First-principles data

Q: What does HISS give for defect complex V_O + 2 F near the heterointerface of an amorphous SiO₂ film on amorphous InGaZnO₄ (1.2 Å from interface 2 on the amorphous InGaZnO₄ side) (remark: one site in one model; shallow levels aren't counted)?
A: The stable charge state across the a-InGaZnO₄ band gap is 0.00 e.

Task: estimate the HSE06 result for V_O near the a-Al₂O₃/a-InGaZnO₄ interface (z = 1.5 Å into a-InGaZnO₄ (z = 0 at interface 1), bonding neighbors: 1 Ga, 2 In) (remark: one site in one model; shallow levels aren't counted; a nearby site is lower; a lower state of another sort isn't counted; a lower structure may be missing).
Answer: stable charge state across the a-InGaZnO₄ band gap 2 e